Simulation summary

compound & space group & theory & volume [A^3/atom] \\
\hline
tetragonal KHCl$_{2}$ & I4/mcm & r²SCAN+rVV10 & 23 \\
ScTiTaO6 & Cmmm & r²SCAN & 11 \\